Computed values

1. hawleyite (CdS), (110) facet, 8.4-Å-thick slab: PW91 (remark: doubtful: it includes the strain energy of another functional's geometry) specific surface energy 0.4 J/m2
2. AlScO3 in C2/m, (001) facet, 6.4-Å-thick slab: PBE specific surface energy 0.9 J/m2
3. WSeTe in P-3m1, 2D form, thickness 1 layer: PBE+D3(BJ) (remark: doubtful) ionization potential (IP) 5.2 eV
4. InAgRbCsBr6 in F-43m: PBEsol density 4.739 g cm⁻³, mean NN distance 2.928 Å, length of lattice vector a 10.89 Å, mean nearest-neighbour (NN) distance of cesium for a coordination number of 12 3.849 Å, mean nearest-neighbour (NN) distance of rubidium for a coordination number of 12 3.849 Å
5. PdNiSi2 in P21/m, (001) surface, 17.8 Å film: r2SCAN theoretical energy gap 0.0 eV
6. rock salt InN, (110) facet, 10.0-Å-thick slab: LDA (remark: doubtful: it includes the strain energy of another functional's geometry) specific surface energy 1.7 J/m2
7. ordered W0.5Mo0.5S2 in P-6m2, Sc_W, 1 out of 4: r2SCAN+D3(BJ) (remark: doubtful: the moment doesn't fit the electron count, so bands are partly filled on this k-mesh) total spin magnetic moment of the cell 1.313 μ_B, largest on-site spin moment 0.239 μ_B
8. NaAlGe in P4/nmm, Hf substituting for Na, 25% Hf: TPSS average DOS within approximately ±0.4 eV of the Fermi level 0.438 states/eV per atom
9. WHfO4 in P4/mmm, (101) facet, 8.6-Å-thick slab: LDA (remark: doubtful: it includes the strain energy of another functional's geometry) specific surface energy 1.3 J/m2
10. NiFeB2 in Pmn21, (010) facet, 15.3-Å-thick slab: PBEsol (remark: doubtful) mean NN distance 1.944 Å, distance between the top and bottom atomic planes of the slab 14.15 Å, min. internuclear distance 1.808 Å
11. C15 Zn2Mg in Fd-3m, Va_Zn^0, calculated in a cell of 24 atoms: PBEsol average DOS within approximately ±0.4 eV of the Fermi level 0.278 states/eV per atom
12. ordered In0.5Ga0.5P in P3m1, (11-20) facet, 6.0-Å-thick slab: PBE+D3 E_vac − E_CBM 4.4 eV
13. Ag4Al3GaO8 in R-3m: WC formation energy from the elements -1.8 eV per atom
14. VCr2AlO6 in R3: r2SCAN (remark: not the ground state) largest on-site spin moment 2.459 μ_B
15. TiAs in P63/mmc, (11-20) facet, 3.6-Å-thick slab: PBE average DOS within approximately ±0.4 eV of the Fermi level 0.671 states/eV per atom
16. ordered TiPt3Si3.75Ge0.25 in Cm: r2SCAN length of lattice vector a 11.09 Å, unit-cell parameter b 14.32 Å, lattice constant c 8.295 Å